Simulation summary

We ran WC on thallium vanadium fluoride (TlVF6) (R-3m) and found that its calculated minimum direct band gap is 2.916 eV.

We ran r2SCAN on Rb2NbCl3F (Immm) (remark: doubtful: two programs disagree under PBEsol) and found that its mean distance d_avg of the 2 nearest atoms from the Nb site is 2.154 Å.

We ran HISS on Pt2Mo-type VNi2 (Immm) and found that its lowest Γ-point phonon frequency excluding acoustic modes (imaginary reported as negative) is 177.6 cm⁻¹.

We ran r2SCAN on zirconium niobium carbide (ZrNb3C3) (R3m) (under 3 GPa pressure) (remark: doubtful: the average over energy may be far from the value at the Fermi level itself, and can even change the other way) and found that its average DOS within approximately ±0.2 eV of the Fermi level is 0.632 states/eV per atom.